Simulation summary

Calculations on As at infinite dilution in HfGe (Pnma, no. 62) with DFT (r2SCAN) yield an enthalpy of solution of As of -0.06 eV, a heat of solution of arsenic at its solubility limit of 0.94 eV, a relaxation volume of the As solute of 1.4 Å³ and a binding energy between a vacancy and a solute As atom of 0.40 eV.